Simulation summary

Compound & Functional & Remark & Result \\
\hline
C2221 Y3TaO7(100) on F-43m GaSb(110) & r2SCAN+rVV10 & - & work of separation 0.77 J/m²; shortest distance across 1.92 Å; interface dipole -2.30 eV \\
cubic lanthanum antimonide (100) grown on β-Mo$_2$N(001) & r2SCAN+rVV10 & - & work of separation 1.79 J/m²; shortest distance across 2.46 Å; contact potential 0.21 eV \\
fcc platinum(111) grown on orthorhombic nickel monosilicide (111) & r2SCAN+rVV10 & - & work of separation 4.50 J/m²; shortest distance across 2.25 Å; contact potential 0.98 eV \\
tetragonal diiron boride (001) grown on tetragonal tribarium silicate (001) & r2SCAN+rVV10 & this method failed a lab check: work of separation & work of separation 1.63 J/m² \\
P63/mcm Zr5Al3C(10-10) on Pm-3m SrTl(110) & r2SCAN+rVV10 & - & work of separation 1.80 J/m²; shortest distance across 2.81 Å; contact potential 1.39 eV \\
P63/mmc Ti2AlN(0001) on P41212 TeO2(110) & r2SCAN+rVV10 & this method failed a lab check: work of separation & work of separation 6.17 J/m² \\
α2-Ti$_3$Al(0001) grown on trigonal zirconium diselenide (0001) & r2SCAN+rVV10 & this method failed a lab check: work of separation & work of separation 1.80 J/m² \\
cubic gallium arsenide (110) grown on fluorite calcium fluoride (110) & r2SCAN+rVV10 & - & work of separation 0.63 J/m²; shortest distance across 2.05 Å; interface dipole 2.66 eV \\